DFT results

We ran r2SCAN+rVV10 on NiAl(110) grown on RbMnF3(110) and found that its shortest distance across is 1.81 Å and its interface dipole is 0.977 eV.

When Zn(0001) grown on AgGaSe2(101) is calculated with r2SCAN+rVV10, the shortest distance across is 2.52 Å and the interface dipole is -0.247 eV.

When P63/mmc Ti2AlC(0001) on P2/c ScTaO4(110) is calculated with r2SCAN+rVV10, the shortest distance across is 1.99 Å and the interface dipole is 1.52 eV.

When Au(111) grown on Ag3PS4(010) is calculated with r2SCAN+rVV10, the shortest distance across is 2.57 Å and the interface dipole is 0.0120 eV.

When ScPt3(100) grown on Y2S3(10-1) is calculated with r2SCAN+rVV10, the shortest distance across is 2.31 Å and the interface dipole is 1.32 eV.

When MgO(100) grown on Si(100) is calculated with r2SCAN+rVV10, the shortest distance across is 1.76 Å and the interface dipole is -2.59 eV.

We ran r2SCAN+rVV10 on YMg(100) grown on CaP(10-10) and found that its shortest distance across is 2.80 Å and its interface dipole is 0.542 eV.

When Pnma NiSi(011) on Pmn21 Ag3PS4(110) is calculated with r2SCAN+rVV10, the shortest distance across is 2.21 Å and the interface dipole is 0.100 eV.

We ran r2SCAN+rVV10 on Nb(110) grown on SrWO4(001), coincidence cell 4 and found that its shortest distance across is 2.20 Å and its interface dipole is 1.15 eV.

We ran r2SCAN+rVV10 on CoGa(110) grown on trigonal La2O3(0001), coincidence cell 3 and found that its shortest distance across is 1.97 Å and its interface dipole is 1.30 eV.

We ran r2SCAN+rVV10 on Ni(110) grown on CaH2(001), coincidence cell 3 and found that its shortest distance across is 1.59 Å and its interface dipole is 2.41 eV.

When SrMg2Bi2(0001) grown on SiO2(101) [P41212] is calculated with r2SCAN+rVV10, the shortest distance across is 1.95 Å and the interface dipole is -2.65 eV.

When P63/mmc MnAs(10-11) on P63/mmc GaSe(0001) is calculated with r2SCAN+rVV10, the shortest distance across is 2.58 Å and the interface dipole is -1.36 eV.

When LaSn3(100) grown on Ba3In2O6(001) is calculated with r2SCAN+rVV10, the shortest distance across is 2.24 Å and the interface dipole is 0.727 eV.

We ran r2SCAN+rVV10 on Pnma NiSi(111) on C2/c Al2Ge2O7(100) and found that its shortest distance across is 1.63 Å and its interface dipole is -1.65 eV.

We ran r2SCAN+rVV10 on Ba3Nb2O8(0001) grown on 4H SiC(0001)A and found that its shortest distance across is 1.86 Å.

We ran r2SCAN+rVV10 on NiSb(10-11) grown on Mg3Nb6O11(10-10), coincidence cell 2 and found that its shortest distance across is 1.88 Å and its interface dipole is 0.415 eV.

When Ti3AlC2(0001) grown on InGaP2(100) [zincblende (110)], coincidence cell 2 is calculated with r2SCAN+rVV10, the shortest distance across is 2.41 Å and the interface dipole is 0.0780 eV.

When CoPt(100) grown on PbTe(110), coincidence cell 2 is calculated with r2SCAN+rVV10, the shortest distance across is 2.65 Å and the interface dipole is 0.538 eV.

When Fm-3m Au(100) on P-3m1 La2O3(01-11), fit 3 is calculated with r2SCAN+rVV10, the shortest distance across is 2.20 Å and the interface dipole is 1.50 eV.

We ran r2SCAN+rVV10 on Zr5Te6(10-11) grown on cubic CdS(110) and found that its shortest distance across is 2.51 Å and its interface dipole is -0.374 eV.

We ran r2SCAN+rVV10 on Ag(111) grown on CaCO3(10-11) and found that its shortest distance across is 2.50 Å and its interface dipole is 0.826 eV.

We ran r2SCAN+rVV10 on HfGe2(010) grown on Bi2GeO5(100) and found that its shortest distance across is 2.07 Å and its interface dipole is -1.35 eV.

We ran r2SCAN+rVV10 on Ge(100) grown on CaGeN2(001) and found that its shortest distance across is 1.83 Å.

When P-3m1 Sb2Te(0001) on Fm-3m Li2O(111) is calculated with r2SCAN+rVV10, the shortest distance across is 2.89 Å and the interface dipole is 0.547 eV.

When monoclinic MoTe2(001) grown on Cu2MgSiSe4(110) is calculated with r2SCAN+rVV10, the shortest distance across is 3.06 Å and the interface dipole is -0.401 eV.

When Al(100) grown on CaHCl(001) is calculated with r2SCAN+rVV10, the shortest distance across is 3.59 Å and the interface dipole is 0.198 eV.

When V3B4(001) grown on zinc-blende BN(110) is calculated with r2SCAN+rVV10, the shortest distance across is 1.97 Å and the interface dipole is -1.28 eV.

When Al(111) grown on BiCuS2(001), coincidence cell 2 is calculated with r2SCAN+rVV10, the shortest distance across is 2.38 Å and the interface dipole is -0.773 eV.

We ran r2SCAN+rVV10 on Fm-3m TiN(100) on R-3 CaPtF6(01-12) and found that its shortest distance across is 1.85 Å and its interface dipole is -3.59 eV.

When TiC(100) grown on zinc-blende BN(110) is calculated with r2SCAN+rVV10, the shortest distance across is 3.03 Å and the interface dipole is 0.0722 eV.

When Hf5Te4(100) grown on polar orthorhombic ZrO2(110), coincidence cell 2 is calculated with r2SCAN+rVV10, the shortest distance across is 2.01 Å and the interface dipole is 0.561 eV.